* zirconium tantalum carbide (ZrTa7C8) (P2/m, #10): DFT (PBEsol) density of states within about 0.4 eV of the Fermi energy 0.310 states/eV per atom
* W-Mo compound WMo3 (R-3m, #166), (0001) surface, 4.6 Å thick film: DFT-LDA workfunction 3.76 eV